CaRhIn4 intermetallic (space group Pmma)
functional: r2SCAN
shear modulus: 38 GPa
Young's modulus: 97 GPa

antiperovskite TlTi3C
functional: r2SCAN
shear modulus: 82 GPa
Young's modulus: 209 GPa

monoclinic perovskite ScBiO3
functional: r2SCAN
shear modulus: 62 GPa
Young's modulus: 153 GPa

CaPdCu4 intermetallic (space group Cmmm)
functional: r2SCAN
shear modulus: 50 GPa
Young's modulus: 131 GPa